First-principles data

- Cd3HgZn2Te6 (Cm): Stillinger-Weber (force field) (remark: without LO-TO splitting) top zone-centre optical mode 259 cm⁻¹
- stannite AZTS: DFT (PBEsol) (remark: without LO-TO splitting) top zone-centre optical mode 334 cm⁻¹